Computed values

Task: estimate the rev-vdW-DF2 result for bond cleavage in Ta(CH3)(NH3)Cl2* yielding Ta(CH3)(NH2)Cl2* + H* on ε-TaN(10-11) terminated by N atoms.
Answer: dTS(N-H), breaking bond 1.38 angstrom, abs(ν_imag) at the TS, rigid slab 1439 cm-1, Bader charge on the adsorbate in the transition state (net) 0.05 e and zero-point energy correction to the forward activation energy -0.19 eV

Q: What does rev-vdW-DF2 give for Mo(NH)Br* dissociation to MoNBr* and H* on the Mo/N termination of β-Mo2N(001)?
A: The dTS(N-H), breaking bond is 1.47 angstrom, the abs(ν_imag) at the TS, rigid slab is 1328 cm-1, the Bader charge on the adsorbate in the transition state (net) is -0.78 e and the zero-point energy correction to the forward activation energy is -0.15 eV.

Q: What does rev-vdW-DF2 give for the reaction Ti(NH3)CpCl2* → Ti(NH2)CpCl2* + H* on N/Ti-terminated TiN(100)?
A: The dTS(N-H), breaking bond is 1.38 angstrom, the abs(ν_imag) at the TS, rigid slab is 1434 cm-1, the Bader charge on the adsorbate in the transition state (net) is -0.32 e and the zero-point energy correction to the forward activation energy is -0.14 eV.

Q: What does rev-vdW-DF2 give for the elementary step CH2NH* + * → CH2N* + H* on Ir(111)?
A: The dTS(N-H), breaking bond is 1.35 angstrom, the abs(ν_imag) at the TS, rigid slab is 1175 cm-1, the Bader charge on the adsorbate in the transition state (net) is -0.33 e and the zero-point energy correction to the forward activation energy is -0.18 eV.

Q: What does rev-vdW-DF2 give for the reaction of adsorbed NH3 with adsorbed F to give adsorbed NH2 and adsorbed HF on Mo(321) pre-covered with 7.2 F atoms per nm² (supercell area of 1.11 nm²)?
A: The dTS(N-H), breaking bond is 1.44 angstrom, the length of the forming H-F bond in the transition state is 1.07 angstrom, the abs(ν_imag) at the TS, rigid slab is 286 cm-1, the Bader charge on the adsorbate in the transition state (net) is -0.61 e and the zero-point energy correction to the forward activation energy is -0.12 eV.

Q: What does rev-vdW-DF2 give for H atom transfer from adsorbed CH3NH2 to the Si-terminated CoSi2(111) surface, leaving CH3NH*?
A: The dTS(N-H), breaking bond is 1.51 angstrom, the abs(ν_imag) at the TS, rigid slab is 1092 cm-1, the Bader charge on the adsorbate in the transition state (net) is -0.45 e and the zero-point energy correction to the forward activation energy is -0.24 eV.

Task: estimate the rev-vdW-DF2 result for the elementary step CH3CNHC* + * → CH3CNC* + H* on Ru(0001).
Answer: dTS(N-H), breaking bond 1.53 angstrom, abs(ν_imag) at the TS, rigid slab 1118 cm-1, Bader charge on the adsorbate in the transition state (net) -0.76 e and zero-point energy correction to the forward activation energy -0.21 eV